Computed values

When KAsOF4 [P21/c] is calculated with r²SCAN (remark: without LO-TO splitting), the highest Γ-point phonon frequency is 763 cm⁻¹. We ran r²SCAN on monoclinic AlCuTeSe [Cc] (remark: without LO-TO splitting) and found that its highest Γ-point phonon frequency is 352 cm⁻¹. We ran r²SCAN on tetragonal TiPdSr2O6 [I4/m] (remark: has imaginary modes; without LO-TO splitting) and found that its highest Γ-point phonon frequency is 785 cm⁻¹. When triclinic MoSc2CaO6 [P1] is calculated with r2SCAN+U (remark: without LO-TO splitting), the highest Γ-point phonon frequency is 654 cm⁻¹.